DFT results

(11-20) Y2ReAl3 surface (space group P63/mmc) by r2SCAN+rVV10 -> surface formation energy 1.70 J m-2
Hg8Cd3WTe8S4 (space group Cm) by r2SCAN+rVV10 (remark: the magnetic order is undecided) -> net magnetic moment μ 0.00 Bohr magnetons per atom
BaMg(CO3)2 (barium magnesium carbonate) (space group R-3c), (01-18) surface plane by r2SCAN+rVV10 -> surface formation energy 0.57 J m-2
Ca12YFe3Al4Zr8Si4O48 (space group C2) by r2SCAN+U -> G 64 GPa, tensile modulus 165 GPa
(2 1 0) ordered Sr0.25Ca0.75O surface (space group Pm-3m) by r2SCAN meta-GGA -> surface formation energy 1.10 J m-2
(3 3 1) W15InB16 surface (space group C2) by r2SCAN meta-GGA -> surface formation energy 2.20 J m-2
BaHfN2 (space group P4/nmm) by DFT (PBEsol) -> incompressibility 114 GPa
PbSnO3 (lead metastannate) (space group I4/m) by r2SCAN meta-GGA -> density 7.29 g/cc, energy above the convex hull of competing phases 129 meV per atom, cohesive energy per atom 4.43 eV per atom [expt.: PbSnO3 (phase not stated): density 8.1 g/cm³]